First-principles data

crystal, case, method, remark, result
α-cristobalite SiO2(101) with 4.9 single silanols per nm², "reaction O-HfCl3* + H2O → O-HfCl2(OH)* + HCl (co-reactant's ligand exchange; following O-H* + HfCl4 → O-HfCl3* + HCl; the grafted Hf is bonded to one O and one OH of the surface), 1.63 nm² cell", RPBE//r2SCAN+rVV10, not checked against measurements, "adsorption energy before reaction (negative if bound) -0.51 eV; reaction energy (from the separated reactants to the separated products) 0.18 eV; reaction energy (from the separated reactants to the separated products, at the best site found) 0.14 eV; reaction energy (from the separated reactants to the adsorbed products, before desorption) 0.37 eV; desorption energy of the gaseous product -0.19 eV"
H-passivated Si(111), "reaction BH3(g) + H* → BH2* + H2(g) (exchange with a surface group; the two bonds swap partners) at a surface Si atom, 1.15 nm² surface cell", ωB97M-V//r2SCAN+rVV10 with a CCSD(T) cluster correction, not checked against measurements, adsorption energy before reaction (negative if bound) -0.56 eV; reaction energy (from the separated reactants to the separated products) 0.10 eV
"Si0.5Ge0.5(100)-(2×1), with one F on each dimer atom", "etch step (*Ge)2SiF2 + HF(g) → (*Ge)SiF3 + *GeH (HF breaking the Si-Ge back bond; once the site has reacted with 1 F2), Si site, starting bonds (Å): F 1.58, F 1.59, Ge 2.37, Ge 2.37, cell 1.22 nm²", HSE06-D3(BJ)//r2SCAN+rVV10 with a ωB97M-V cluster correction, not checked against measurements; one random arrangement of the alloy, adsorption energy before reaction (negative if bound) -0.45 eV; reaction energy (from the separated reactants to the product) -1.06 eV